DFT results

Crystal & Symmetry & System & Functional & Remark & Result \\
\hline
hexagonal CsVCl3 & P63/mmc & (11-20) surface, 14.4 Å film & r2SCAN+rVV10 & not the ground state & magnetic moment 0.60 μB/atom \\
HfGe2 & P6_222 & - & LDA & doubtful: it includes the strain energy of another functional's geometry & formation energy -0.53 eV/atom \\
(0 1 0) IrMgP surface & P2_1/c & 5.2 Å film & r²SCAN & - & density of states within about 0.2 eV of the Fermi level 0.500 states/eV per atom \\
(1 0 1) Ge2Si surface & I4_1/amd & 11.6 Å film, hydrogen-capped & LDA & - & ionization potential 4.51 eV \\
Ru3Ir & Pmmn & (100) surface, 4.3 Å film & HSE06 & doubtful: it includes the strain energy of another functional's geometry & surface energy 2.82 J/m2 \\
Co3Ru2 & - & (100)-oriented film, about 11 Å thick ({211} on the underlying cubic axes), with Ag for the outermost Ru & PBEsol+DMFT & - & largest lasting moment of a d shell in the paramagnet 0.798 μB; largest instantaneous moment of a d shell 1.652 μB; mass enhancement of the quasiparticles 1.942 \\
Ni4Zr3Ge2Si2 & C2/m & neutral Ni_Ge defect, 33-atom cell & GGA-PBEsol & doubtful: it relaxed to a cell whose proportions differ from the given one's by over 8% & density of states within about 0.4 eV of the Fermi level 0.515 states/eV per atom \\
GaInBa2O5 & Ima2 & Hg_Ga defect, 1 in 4 & DSH & doubtful: the k-mesh, or the interpolation on it, may be too coarse & calculated widest gap near the Fermi level 2.769 eV; calculated gap between filled and empty levels 0.969 eV \\